Formula, Space group, Case, Theory, Remark, Result
GaInAs₂, -, "(110) film, approximately 8 Å thick, with Sb on the outermost As sites", hybrid DFT (HSE06), -, calculated Eg (direct) 1.431 eV
orthorhombic Rb₄ICl₇, "Amm2, orthorhombic", -, r2SCAN+rVV10, doubtful: the cell and its end members may not have kept one structure, RbCl₂–RbI₂ mixing energy (I4/mmm endmembers as reference) 49.60 meV/atom
monoclinic BaH₂At, "Cm, monoclinic", "neutral v_Ba (site 1 of 2), 32-atom supercell", DFT-PBEsol, -, mean radial shift ⟨Δr⟩ of the defect's first neighbours (negative if inward) 0.388 Å; maximum host-atom displacement 1.212 Å
orthorhombic Ag₂Au₆Ge, "Cmmm, orthorhombic", "(010) slab, 7.0 Å thin film", EV93, -, work function φ 4.16 eV
NbRhCoGa, F-43m, "(110) surface, 10.7 Å film", DFT-PBEsol, -, surface energy σ 1.92 J m⁻²
tetragonal Pd₃NbZr₄, "P4/mmm, tetragonal", "(110) slab, 12.0 Å thin film", r2SCAN+D3(BJ), -, density of states within about 0.2 eV of the Fermi energy 1.086 states/eV per atom
orthorhombic ZnFrI₃, "Cmc2₁, orthorhombic", "(110) slab, 14.5 Å thin film", hybrid DFT (HSE06), -, calculated Eg 4.23 eV
monoclinic In₈Rh₄Ir₂SrBa, "P2/m, monoclinic", -, hybrid DFT (HSE06), -, cell volume per atom 22.1 Å3/atom